Simulation summary

r2SCAN with HSE06 band edges run on calcite-type InBO3 (space group R-3c, rhombohedral), nitrogen dopant on an oxygen site finished: emission width at 300 K (hole capture at charge -1) = 0.73 eV
r2SCAN with HSE06 band edges run on Mg2VN3 (space group Cmc21, orthorhombic), dysprosium dopant on a magnesium site (remark: further charges may be stable) finished: emission width at 300 K (hole capture at charge 0) = 0.47 eV
r2SCAN with HSE06 band edges run on RbYO2 (space group R-3m), Y on Rb's site (remark: further charges may be stable) finished: emission width at 300 K (hole capture at charge +1) = 0.64 eV
r2SCAN+rVV10 with HSE06 band edges run on C12H6Li2O4 (space group P21/c, monoclinic), chlorine dopant on an oxygen site, Wyckoff position 4e at (0.08, 0.04, 0.69) (remark: further charges may be stable) finished: emission width at 300 K (hole capture at charge 0) = 0.53 eV
r2SCAN+rVV10 with HSE06 band edges run on CsDyS4 (space group P4/nbm, tetragonal), chlorine dopant on a sulfur site finished: emission width at 300 K (electron capture at charge 0) = 0.38 eV
r2SCAN with HSE06 band edges run on CaBi2HfO6 (space group R3, rhombohedral), nitrogen dopant on an oxygen site, at (0.01, 0.42, 0.78) on the 9b Wyckoff position finished: emission width at 300 K (electron capture at charge 0) = 0.57 eV
HSE06 run on ZrO2 (space group Pca21), Cl on O's site, site 4a at 0.13 0.43 0.36 (remark: further charges may be stable) finished: emission width at 300 K (hole capture at charge 0) = 0.58 eV
r2SCAN with HSE06 band edges run on Ca3Al2Si3O12 garnet, vacant aluminum site (remark: further charges may be stable) finished: emission width at 300 K (electron capture at charge -2) = 0.77 eV
r2SCAN with HSE06 band edges run on MgSn(BO3)2 (space group R-3), Mg on Sn's site (remark: further charges may be stable) finished: emission width at 300 K (electron capture at charge -1) = 0.87 eV
r2SCAN with HSE06 band edges run on spinel MgSc2Se4 (space group Fd-3m), interstitial Se finished: emission width at 300 K (electron capture at charge +1) = 0.33 eV
r2SCAN with HSE06 band edges run on Ta2Pd3Se8 (space group Pbam, orthorhombic), vacant palladium site, crystallographic site 2a located at 0, 0, 0 finished: emission width at 300 K (electron capture at charge +1) = 0.30 eV
r2SCAN with HSE06 band edges run on Ba(AsF6)F (space group P-1, triclinic), interstitial fluorine finished: emission width at 300 K (electron capture at charge 0) = 0.86 eV
r2SCAN with HSE06 band edges run on GaN, iron interstitial finished: emission width at 300 K (hole capture at charge +1) = 0.49 eV
r2SCAN with HSE06 band edges run on Mg6SnO8 (space group Fm-3m, cubic), vacant oxygen site, Wyckoff position 24e at (0.24, 0, 0) (remark: further charges may be stable; The perfect crystal gains by a distortion that a defect or a carrier set off in another calculation, so it is probably unstable at 0 K, and these numbers are for the undistorted form) finished: emission width at 300 K (hole capture at charge 0) = 0.68 eV
r2SCAN+rVV10 with HSE06 band edges run on zincblende MgTe, iron dopant on a magnesium site finished: emission width at 300 K (electron capture at charge +1) = 0.29 eV
r2SCAN+rVV10 with HSE06 band edges run on Sr2GaAlSe5 (space group Cmc21, orthorhombic), magnesium dopant on a gallium site (remark: further charges may be stable) finished: emission width at 300 K (electron capture at charge 0) = 0.46 eV